According to LDA, cubic CuNiRhSn (space group F-43m) has a density of states N(E) averaged over approximately E_F ± 0.2 eV of 0.611 states/eV per atom and a ⟨v_F⟩ of 4.514 10⁵ m/s.
At the LDA level, monoclinic InLu7O12 (space group Pm) (remark: doubtful) shows a hole effective mass m_h* harmonically averaged over directions of 2.211 m0.